crystal  symmetry  system  method  remark  formation energy relative to that of off-center N on Si's site, at the 4c Si site whose nearest neighbor is Si at 2.58 Å [eV]  E_f − E_f,min for N sites, Hf-rich limit bounded by zero native defect formation energy [eV]  E_f − E_f,min for N sites, Si-rich limit bounded by zero native defect formation energy [eV]  ΔEf relative to the most stable N site (midpoint chemical potentials) [eV]
HfSi2  Cmcm  interstitial N next to a vacancy of Si, vacancy on the 4c Si site whose nearest neighbor is Si at 2.58 Å, in a hole beside the vacant site  DFT-r2SCAN  not checked against measurements  -0.09  1.20  2.62  1.24